DFT results

According to PBEsol, a (110)-cut slab of ZnZrHf (around 9 Å in thickness) has a length of lattice vector a of 4.558 Å, a unit-cell edge length b of 11.19 Å, a ⟨d_NN⟩ of 2.809 Å and a thickness between the outermost atoms of 7.015 Å.
According to PBE, Cd_Al (next to 3 As and 1 Bi) in Ga₂Al₂As₃Bi (space group #6) (12.5% Cd-doped) has a length of lattice vector a of 7.351 Å, a unit-cell edge length b of 4.148 Å, a lattice parameter c of 7.352 Å, an average bond length at the dopant site (4 nearest neighbors) of 2.684 Å and an atomic volume change ΔΩ/Ω_0 of 0.927 %.
At the PBE level, Al_Zn (site 2 of 2) in Zn₂MgO₃ (space group #36) (1/8 substitution) shows a length of lattice vector a of 3.293 Å, a unit-cell edge length b of 17.00 Å, a lattice parameter c of 5.261 Å, an average bond length at the dopant site (4 nearest neighbors) of 1.820 Å and an atomic volume change ΔΩ/Ω_0 of -0.009 %.
According to PBE, O_N in Ta₃CN₂ (space group #155) (1/8 substitution) has a length of lattice vector a of 5.164 Å, a lattice parameter c of 8.694 Å, an average bond length at the dopant site (6 nearest neighbors) of 2.279 Å and an atomic volume change ΔΩ/Ω_0 of 0.171 %.
At the PBE level, titanium orthosilicate (space group #82) shows a length of lattice vector a of 5.637 Å and a lattice parameter c of 7.973 Å.
According to r2SCAN, Ge₇Si₅ (space group #146) has a length of lattice vector a of 6.787 Å and a lattice parameter c of 19.43 Å.
At the PBE level, Al₃Ga₂InN₆ (space group #1) shows a length of lattice vector a of 3.222 Å, a unit-cell edge length b of 5.221 Å and a lattice parameter c of 8.587 Å.
According to PBE, Li substituting for Au in W2AuAl5 (space group P4/mmm) (1 in 4) has a length of lattice vector a of 3.865 Å, a lattice parameter c of 8.289 Å, an average bond length at the dopant site (12 nearest neighbors) of 2.729 Å and an atomic volume change ΔΩ/Ω_0 of -1.549 %.
According to PBEsol, Y2BiO2 (space group I4/mmm) has a length of lattice vector a of 3.837 Å, a lattice parameter c of 13.35 Å, a density of 7.078 g cm⁻³, a ⟨d_NN⟩ of 2.471 Å and a minimum atomic pair distance r_min of 2.209 Å. As measured, it has a = 3.873, c = 13.264 Å (ThCr2Si2 type, polycrystal, nominal O content x = 1.6, excess interstitial O, powder XRD Rietveld).
At the PBE level, Zn_Pt in pyrite-type platinum dibismuthide (25% Zn-doped) shows a length of lattice vector a of 6.882 Å, an average bond length at the dopant site (6 nearest neighbors) of 2.905 Å and an atomic volume change ΔΩ/Ω_0 of 1.885 %.
At the PBE level, Hf_Ca (14-fold site) in CdCa₂Ge (space group #69) (25% Hf-doped) shows a length of lattice vector a of 8.071 Å, a unit-cell edge length b of 9.736 Å, a lattice parameter c of 9.937 Å, an average bond length at the dopant site (14 nearest neighbors) of 3.441 Å and an atomic volume change ΔΩ/Ω_0 of -5.479 %.
According to PBEsol, ZrHfCN (space group #156) has a length of lattice vector a of 3.187 Å, a lattice parameter c of 5.481 Å, a density of 10.19 g cm⁻³, a ⟨d_NN⟩ of 2.283 Å and a mean Zr–neighbor distance (6 nearest neighbors) of 2.306 Å.
According to PBE, galena (PbS) (space group Fm-3m) has a length of lattice vector a of 6.009 Å, a density of 7.325 g cm⁻³, a ⟨d_NN⟩ of 3.004 Å and a minimum atomic pair distance r_min of 3.004 Å. As measured, it has a = 5.95 Å (rock salt) and a density of 7.59 g/cm³ (galena).
At the PBEsol level, molybdenum monophosphide (space group #194) shows a length of lattice vector a of 3.202 Å and a lattice parameter c of 12.73 Å.
According to PBEsol, Ga substituting for Si (next to 6 Mn and 3 Nb) in NbMnSi (space group P-62m) (16.7% Ga) has a length of lattice vector a of 6.386 Å, a lattice parameter c of 3.444 Å, an average bond length at the dopant site (9 nearest neighbors) of 2.484 Å and an atomic volume change ΔΩ/Ω_0 of 0.881 %.
At the PBEsol level, Ga_Si in hR3-calcium disilicide (1-in-32 doping, with -1.2% equibiaxial strain parallel to (0001)) shows a length of lattice vector a of 3.764 Å, a lattice parameter c of 15.74 Å, an average bond length at the dopant site (3 nearest neighbors) of 2.439 Å and an atomic volume change ΔΩ/Ω_0 of -0.035 %.
According to PBE, C_N in rock salt titanium(III) nitride (space group #225) (1/16 substitution) has a length of lattice vector a of 4.254 Å, an average bond length at the dopant site (6 nearest neighbors) of 2.109 Å and an atomic volume change ΔΩ/Ω_0 of 0.341 %.
According to PBE, AlGaInSb₃ (space group #156) has a length of lattice vector a of 4.497 Å and a lattice parameter c of 11.04 Å.
According to PBEsol, BiCdO₂Br (space group #11) has a length of lattice vector a of 6.364 Å, a unit-cell edge length b of 4.183 Å, a lattice parameter c of 7.581 Å, a density of 7.231 g cm⁻³, a ⟨d_NN⟩ of 2.278 Å and a lattice parameter β (conventional cell) of 99.54 deg.
At the PBE+D3(BJ) level, Bi substituting for Zr in Hf2ZrSe6 (space group P-3m1) (1 in 4) shows a length of lattice vector a of 3.759 Å, a lattice parameter c of 18.06 Å, an average bond length at the dopant site (6 nearest neighbors) of 2.831 Å and an atomic volume change ΔΩ/Ω_0 of 1.115 %.
At the r2SCAN level, Sn_Al (site 2 of 4) in ordered AlAs₀.₈₇₅Sb₀.₁₂₅ (space group #5) (1/16 substitution) shows a length of lattice vector a of 12.89 Å, a unit-cell edge length b of 5.768 Å, a lattice parameter c of 11.54 Å, an average bond length at the dopant site (4 nearest neighbors) of 2.705 Å and an atomic volume change ΔΩ/Ω_0 of 1.614 %.
At the PBE level, CuAl (space group #12) shows a length of lattice vector a of 8.734 Å, a unit-cell edge length b of 2.854 Å, a lattice parameter c of 8.979 Å, a density of 5.475 g cm⁻³, a ⟨d_NN⟩ of 2.572 Å and a lattice parameter β (conventional cell) of 101.1 deg. In experiments on CuAl (η, C2/m), the density is 5.31 g/cm³.
According to PBE, carborundum (space group #5) has a length of lattice vector a of 4.286 Å, a unit-cell edge length b of 14.11 Å and a lattice parameter c of 2.939 Å.
At the PBEsol level, Bi_Sn (site 1 of 3) in ordered Sn₀.₅Si₀.₅C (space group #156) (1/9 substitution) shows a length of lattice vector a of 3.330 Å, a lattice parameter c of 16.51 Å, an average bond length at the dopant site (4 nearest neighbors) of 2.224 Å and an atomic volume change ΔΩ/Ω_0 of 1.031 %.
At the PBEsol level, spinel MgGa2O4 (space group Fd-3m) shows a length of lattice vector a of 8.365 Å, a density of 5.169 g cm⁻³, a ⟨d_NN⟩ of 1.981 Å and a mean Mg–neighbor distance (4 nearest neighbors) of 1.972 Å. Experiment gives it a = 8.28 Å (spinel, polycrystal) and a density of 5.317 g/cm³ (spinel, single crystal, X-ray density).
According to PBEsol, Ge3Si3N8 (space group R-3m) has a length of lattice vector a of 5.650 Å and a lattice parameter c of 13.92 Å.
According to PBE, Ga₂NiSe₄ (space group #121) has a length of lattice vector a of 5.454 Å, a lattice parameter c of 11.47 Å, a density of 5.005 g cm⁻³, a ⟨d_NN⟩ of 2.400 Å and a minimum atomic pair distance r_min of 2.374 Å.
At the PBE level, Ni_Li in ZnFe₂LiAs₂ (space group #99) (1/4 substitution) shows a length of lattice vector a of 3.857 Å, a lattice parameter c of 5.685 Å, an average bond length at the dopant site (9 nearest neighbors) of 2.671 Å and an atomic volume change ΔΩ/Ω_0 of -1.845 %.
At the PBEsol level, P_Se (3-fold site) in As₅SbSe₂Te₇ (space group #156) (1/6 substitution) shows a length of lattice vector a of 4.009 Å, a lattice parameter c of 28.30 Å, an average bond length at the dopant site (3 nearest neighbors) of 2.497 Å and an atomic volume change ΔΩ/Ω_0 of -1.411 %.
At the PBE level, As_Se in ordered FeSe₀.₅Te₀.₅ (space group #187) (1/8 substitution) shows a length of lattice vector a of 3.993 Å, a lattice parameter c of 5.050 Å, an average bond length at the dopant site (6 nearest neighbors) of 2.591 Å and an atomic volume change ΔΩ/Ω_0 of -0.414 %.
According to PBEsol, Ga₂ScYN₄ (space group #12) has a length of lattice vector a of 5.528 Å, a unit-cell edge length b of 3.192 Å, a lattice parameter c of 10.18 Å, a density of 6.189 g cm⁻³, a ⟨d_NN⟩ of 2.205 Å and a mean Sc–neighbor distance (6 nearest neighbors) of 2.229 Å.
At the PBE level, Br substituting for Se (3-fold site) in Sb4Se3Te3 (space group P-1) (1 in 9) shows a length of lattice vector a of 4.255 Å, a unit-cell edge length b of 7.307 Å, a lattice parameter c of 10.92 Å, an average bond length at the dopant site (3 nearest neighbors) of 3.103 Å and an atomic volume change ΔΩ/Ω_0 of 3.427 %.